A surface W atom (bonded to H and 10 W, and to C of the adsorbate; level with the adsorbate-free surface's top heavy atom) beside reacted thiophene (split into C4H4 (on W) and S (on W)) on uncovered (110) face of tungsten (coverage = 0.88/nm2) was studied in RPBE ΔSCF on r2SCAN+rVV10 geometries (remark: its lab check passed, but had no case like this; other products may be lower), where its core-level W 4f7/2 binding energy (from the Fermi level, calibrated to one measured line) equals 31.26 eV and its core-level W 4f7/2 binding-energy shift (relative to the substrate's own line) equals -0.13 eV.
Within r2SCAN ΔSCF, a W atom (bonded to 1 O at 2.25 Å, 8 W at 2.60 to 3.35 Å and 1 Hf at 3.37 Å; in the electrode's outer plane that the polarization points towards) in a stack of orthorhombic Hf0.5Zr0.5O2 between W(001) electrodes (remark: atoms' shifts narrowly missed their lab check; one small model of the interface) is found to have a core-level W 4f7/2 binding energy (from the Fermi level, calibrated to one measured line) of 30.66 eV and a core-level W 4f binding-energy shift (relative to the mean line inside the electrode) of -0.30 eV.
Within r2SCAN ΔSCF on r2SCAN+rVV10 geometries, a W atom (in F4W; bonded to 4 F, and to 2 N of the surface) of reacted WF6 (split into F4W (on Al and N) and 2 × F (on Al)) on bare AlN(10-10) (coverage 1.08 per nm²) (remark: its lab check passed, but had no case like this; its calibration, in a metal, may not carry over; other products may be lower; less sure, as electrons probably drifted into a level that the hole pulls down; less sure for a transition metal in a compound) is found to have a core-level W 4f7/2 binding energy (from the vacuum level of the adsorbate-free surface, calibrated to one measured line) of 40.08 eV.
A W atom (in F4H2NW; bonded to 4 F and N, and to O of the surface) of the adsorbed product of the step O-WF5* + NH3 → O-WF4(NH2)* + HF (earlier: WF6 binds at O-H and loses F as HF) on α-cristobalite SiO2(101) with 4.9 single silanols per nm² (coverage 0.61 per nm²) was studied in PBEsol ΔSCF on r2SCAN+rVV10 geometries (remark: its lab check passed, but had no case like this; its calibration, in a metal, may not carry over; the product may have lower forms; less sure, as electrons probably drifted into a level that the hole pulls down; functionals disagree widely; less sure for a transition metal in a compound), where its core-level W 4f7/2 binding energy (from the vacuum level of the adsorbate-free surface, calibrated to one measured line) equals 42.33 eV.
A W atom (in C4O4W; bonded to 4 C, and to 4 Ru of the surface) of the adsorbed product of the step W(CO)5* → W(CO)4* + CO* (earlier: W(CO)6 dissociates at its bond to CO) on uncovered (0001) face of ruthenium (coverage = 0.99/nm2) was studied in PBEsol ΔSCF on r2SCAN+rVV10 geometries (remark: its lab check passed, but had no case like this; its calibration, in a metal, may not carry over; the product may have lower forms; less sure for a transition metal in a compound), where its core-level W 4f7/2 binding energy (from the Fermi level, calibrated to one measured line) equals 30.92 eV.
A W atom (bonded to 6 C) of intact adsorbed W(CO)6 on Mo(110), with half a layer of O in threefold hollows (2×1) (coverage 0.89 per nm²) was studied in PBEsol ΔSCF on r2SCAN+rVV10 geometries (remark: its lab check passed, but had no case like this; its calibration, in a metal, may not carry over; at best metastable, as a reacted form is lower; less sure for a transition metal in a compound), where its core-level W 4f7/2 binding energy (from the Fermi level, calibrated to one measured line) equals 31.16 eV.
Within PBEsol ΔSCF on HSE06+D3(BJ) geometries, the mean line of the regular W atoms inside the monolayer WS2 in a stack of amorphous HfO2 film on a monolayer of WS2 (remark: one small model of the interface) is found to have a core-level W 4f7/2 binding energy (from the valence band maximum of monolayer WS2, calibrated to one measured line) of 31.61 eV.
Within HSE06 ΔSCF on r2SCAN+rVV10 geometries, a W atom (in Cl4W; bonded to 4 Cl, and to N of the surface) of the adsorbed product of the step N-H* + WCl5 → N-WCl4* + HCl on β-Si3N4(0001) (6.0 NH2/nm², 6.0 NH/nm²) (coverage = 0.67/nm2) (remark: its lab check passed, but had no case like this; its calibration, in a metal, may not carry over; the product may have lower forms; about the mean of a spin-split line; less sure for a transition metal in a compound) is found to have a core-level W 4f7/2 binding energy (from the vacuum level of the adsorbate-free surface, calibrated to one measured line) of 37.83 eV.
A W atom (bonded to 6 F, and to O of the surface) of intact adsorbed WF6 on bare non-crystalline InGaZnO4 (coverage = 0.86/nm2) was studied in r2SCAN ΔSCF on r2SCAN+rVV10 geometries (remark: its lab check passed, but had no case like this; one small patch, and a learned potential made the glass; partly dissociated, with a bond stretched by over 18%; its calibration, in a metal, may not carry over; a bond of the surface opens; less sure, as electrons probably drifted into a level that the hole pulls down; functionals disagree widely; less sure for a transition metal in a compound), where its core-level W 4f7/2 binding energy (from the vacuum level of the adsorbate-free surface, calibrated to one measured line) equals 43.42 eV.
Within PBEsol ΔSCF on r2SCAN+rVV10 geometries, a W atom (in F4W; bonded to 4 F, and to Ru of the surface) of reacted WF6 (split into F4W (on Al and Ru) and 2 × F (on Al and Ru)) on clean RuAl(110) (coverage = 1.00/nm2) (remark: its lab check passed, but had no case like this; its calibration, in a metal, may not carry over; other products may be lower; less sure for a transition metal in a compound) is found to have a core-level W 4f7/2 binding energy (from the Fermi level, calibrated to one measured line) of 33.45 eV.
A W atom (bonded to 6 F, and to O of the surface) of intact adsorbed WF6 on am-Al2O3 with a surface F concentration of 7.2 at./nm² (coverage = 0.90/nm2) was studied in r2SCAN ΔSCF on r2SCAN+rVV10 geometries (remark: its lab check passed, but had no case like this; one small patch, and a learned potential made the glass; the surface is metastable, as it has a lower form; its calibration, in a metal, may not carry over; a bond of the surface opens; less sure, as electrons probably drifted into a level that the hole pulls down; functionals disagree widely; less sure for a transition metal in a compound), where its core-level W 4f7/2 binding energy (from the vacuum level of the adsorbate-free surface, calibrated to one measured line) equals 44.62 eV.
Within r2SCAN ΔSCF, a W atom (bonded to 1 N at 1.97 Å, 1 O at 2.09 Å and 8 W at 2.75 to 3.29 Å; bonded to the added N; in the electrode's outer plane) at interstitial N (1.7 Å into the monoclinic HfO2(010) from the electrode's outer plane) in a stack of monoclinic-phase HfO2(010) capacitor with W(110) electrodes and 5.6 excess O atoms per nm² (remark: atoms' shifts narrowly missed their lab check; one small model of the interface; atoms move off their sites) is found to have a core-level W 4f7/2 binding energy (from the Fermi level, calibrated to one measured line) of 31.36 eV and a core-level W 4f binding-energy shift (relative to the mean line inside the electrode without the defect) of 0.27 eV.
A W atom (bonded to O and 4 Cl, and to Si and Ni of the surface) of intact adsorbed WOCl4 on clean NiSi(010) surface (indexed in Pnma with b as the shortest axis) (coverage = 0.89/nm2) was studied in r2SCAN ΔSCF on r2SCAN+rVV10 geometries (remark: its lab check passed, but had no case like this; the thin slab distorts; the surface is metastable, as it has a lower form; its calibration, in a metal, may not carry over; at best metastable, as a reacted form is lower; less sure for a transition metal in a compound), where its core-level W 4f7/2 binding energy (from the Fermi level, calibrated to one measured line) equals 32.66 eV.